Crystal  Space group  Method  Remark  Magnetic moment [μB/atom]
monoclinic Ba3Zn2As4  C2/m  r2SCAN  -  0.0
monoclinic Cs2CN2  C2/m  PBE  -  0.0
hexagonal Ca3Ag4Pb2  P-6m2  r2SCAN  -  0.0
triclinic K3Fe2Ge2S8  P-1  r2SCAN  -  0.0
hexagonal VMnAs  P-62m  LDA  the magnetic order is undecided  0.0
orthorhombic WNiSi  Pnma  r2SCAN  -  0.0
Ca2TiSnO6  P21/c  r2SCANh  -  0.0
orthorhombic TiOS  Pmmn  PBE  -  0.0
TiMo2C2  Cmc21  PBEsol  -  0.0
orthorhombic RbLi2YF6  Pmn21  r2SCAN  -  0.0
NaYBe4N4  I4/mcm  r2SCAN  -  0.0
cubic Ni4TiGeO8  F-43m  r2SCAN+U  -  0.0